formula & symmetry & case & theory & remark & result \\
\hline
δ-Al$_3$Pd$_2$ & P$\bar{3}$m1, No. 164 & - & vdW-DF-cx & - & density of states within about 0.4 eV of the Fermi level 0.240 states/eV per atom \\
Ni$_2$CoPtSi$_2$ & P4mm, No. 99 & - & vdW-DF2 & - & density of states within about 0.4 eV of the Fermi level 0.811 states/eV per atom \\
MnFe3Al4 & P4/mmm & Co substituting for Fe (site 2 of 2), 1 in 12 & GGA-PBEsol & - & density of states within about 0.4 eV of the Fermi level 0.968 states/eV per atom; spin polarisation near the Fermi level -51.82 %; net spin moment of the cell 14.45 μB; largest spin moment on one atom 2.195 μB \\
HfCo$_2$Si$_2$ & I4/mmm, No. 139 & Pt$_\text{Co}$ defect, on 1 of 10 sublattice sites & GGA-PBEsol & - & density of states within about 0.4 eV of the Fermi level 0.547 states/eV per atom \\
Ti$_3$HfN & Pmn2$_1$, No. 31 & neutral Hf$_\text{i}$ defect, cell size N$_{atoms}$ = 30 & r²SCAN-L & - & density of states within about 0.4 eV of the Fermi level 0.781 states/eV per atom \\
AlPt$_9$Ta$_2$ & P4/mmm, No. 123 & neutral v$_\text{Pt}$ defect (site 2 of 4), cell size N$_{atoms}$ = 24 & v2-sregTM & - & density of states within about 0.4 eV of the Fermi level 0.528 states/eV per atom \\
Zn$_2$Cu$_2$La & I4/mmm, No. 139 & neutral Zn$_\text{La}$ defect, cell size N$_{atoms}$ = 25 & HSE & - & density of states within about 0.4 eV of the Fermi level 0.471 states/eV per atom \\
rocksalt hafnium(IV) carbide & Fm$\bar{3}$m, No. 225 & F$_\text{C}$ defect, 12.5% F doping & HSE12s & - & density of states within about 0.4 eV of the Fermi level 0.191 states/eV per atom \\
Mg5ZnIn2 & C2/m & neutral Zn-on-In antisite, 32-atom cell & r²SCAN+rVV10 & - & density of states within about 0.4 eV of the Fermi level 0.359 states/eV per atom \\
NbW3Se6Te2 & P3m1 & - & LDA & - & density of states within about 0.4 eV of the Fermi level 0.261 states/eV per atom \\
β-Mn-type Al$_2$Mo$_3$C & - & Ge$_\text{C}$ defect, on 1 of 4 sublattice sites & LDA & - & density of states within about 0.4 eV of the Fermi level 0.637 states/eV per atom \\
Mo$_3$TaSe$_8$ & P$\bar{6}$m2, No. 187 & Te$_\text{Se}$ defect (site 4 of 4), on 1 of 24 sublattice sites & LDA & - & density of states within about 0.4 eV of the Fermi level 0.224 states/eV per atom \\
VHf$_3$N$_4$ & R$\bar{3}$m, No. 166 & - & r²SCAN+rVV10 & - & density of states within about 0.4 eV of the Fermi level 0.410 states/eV per atom \\
Ta8CuAuAl2 & P422 & - & vdW-DF2 & - & density of states within about 0.4 eV of the Fermi level 0.735 states/eV per atom \\
MoTa$_7$ & P$\bar{1}$, No. 2 & neutral Mo$_\text{Ta}$ defect (next to 8 Ta), cell size N$_{atoms}$ = 32 & HSE & - & density of states within about 0.4 eV of the Fermi level 0.949 states/eV per atom \\
CuAg$_2$Mg$_4$ & R$\bar{3}$m, No. 166 & Ca$_\text{Mg}$ defect (11-fold site), on 1 of 16 sublattice sites & r²SCAN+rVV10 & - & density of states within about 0.4 eV of the Fermi level 0.320 states/eV per atom \\
Ca$_2$CoCuO$_4$ & Cmmm, orthorhombic & - & SCAN+rVV10 & - & density of states within about 0.4 eV of the Fermi level 0.362 states/eV per atom; spin polarisation near the Fermi level -21.92 %; largest spin moment on one atom 2.546 μB \\
RhTa$_2$C & R$\bar{3}$m, No. 166 & - & MS-B86bl & - & density of states within about 0.4 eV of the Fermi level 0.540 states/eV per atom \\
Sn$_2$CuAu & P1, No. 1 & Ge$_\text{Sn}$ defect (site 3 of 6), on 1 of 12 sublattice sites & vdW-DF2 & - & density of states within about 0.4 eV of the Fermi level 0.370 states/eV per atom \\
InPt$_6$Ti & P4/mmm, No. 123 & - & GGA-PBEsol & - & density of states within about 0.4 eV of the Fermi level 0.485 states/eV per atom \\
Ir$_2$RuTiO$_8$ & Imm2, No. 44 & - & WC & - & density of states within about 0.4 eV of the Fermi level 0.488 states/eV per atom \\
In$_3$Ru$_2$Sc$_3$ & P$\bar{6}$2m, No. 189 & - & mTASK & - & density of states within about 0.4 eV of the Fermi level 0.568 states/eV per atom \\
LaPt3Cu2 & P6/mmm & - & HSE & - & density of states within about 0.4 eV of the Fermi level 0.366 states/eV per atom \\
NiCoGe & Pmc2$_1$, No. 26 & neutral v$_\text{Ge}$ defect (next to 3 Co and 7 Ni), cell size N$_{atoms}$ = 24 & r²SCAN & - & density of states within about 0.4 eV of the Fermi level 0.613 states/eV per atom; spin polarisation near the Fermi level -33.38 %; net spin moment of the cell 10.25 μB; largest spin moment on one atom 1.640 μB \\
TiZrSe$_4$ & P2/m, No. 10 & Er$_\text{Zr}$ defect, on 1 of 4 sublattice sites & rVV10 & - & density of states within about 0.4 eV of the Fermi level 0.344 states/eV per atom; spin polarisation near the Fermi level -25.46 %; net spin moment of the cell 2.814 μB; largest spin moment on one atom 2.757 μB \\
CoFeTi$_2$Sb$_2$ & R3m, No. 160 & neutral v$_\text{Sb}$ defect (next to 1 Co and 3 Fe), cell size N$_{atoms}$ = 24 & r²SCAN & - & density of states within about 0.4 eV of the Fermi level 0.295 states/eV per atom \\
NbRu2Fe & Fm-3m & - & LDA & - & density of states within about 0.4 eV of the Fermi level 0.858 states/eV per atom; spin polarisation near the Fermi level -26.37 %; largest spin moment on one atom 3.085 μB \\
Al$_7$AgLa$_2$ & P4mm, No. 99 & - & LDA & - & density of states within about 0.4 eV of the Fermi level 0.404 states/eV per atom \\
VTiTa$_3$C$_5$ & R3m, No. 160 & Zr$_\text{Ta}$ defect (site 3 of 3), on 1 of 12 sublattice sites & r²SCAN+SOC & doubtful: the cells may differ in a second way, such as a distortion that only some of them made, so their differences needn't come from the stated change & density of states within about 0.4 eV of the Fermi level 0.315 states/eV per atom \\
Ta3NbW8 & P3m1 & - & HSE03 & - & density of states within about 0.4 eV of the Fermi level 0.451 states/eV per atom \\
L12 Rh$_3$Ta & - & Na$_\text{Ta}$ defect, on 1 of 8 sublattice sites & r²SCAN & - & density of states within about 0.4 eV of the Fermi level 0.659 states/eV per atom \\
SbAs2Se6 & C2/c & - & GGA-PBEsol & - & density of states within about 0.4 eV of the Fermi level 0.297 states/eV per atom \\